amorphous Ga-Zn mixed oxide with a molar Ga-to-Zn ratio of 2:1, O atom (bonded to 2 Ga and 1 Zn; 3.32 Å from the defect) at interstitial H (charge -1; as H on metal; nearest metals Ga at 1.6 Å, Ga at 2.5 Å, Zn at 2.6 Å, Ga at 2.9 Å and Ga at 3.1 Å); r2SCAN (remark: not checked against measurements; a learned potential made the glass; usually not the lowest form at this charge; without the cell's charged background, about 0.2 eV higher per unit of positive charge; with the core hole its sign may differ); initial-state O 1s binding-energy shift (relative to its element's mean in the defect-free film): -0.04 eV; initial-state O 1s binding-energy shift (relative to the same atom without the defect): -0.08 eV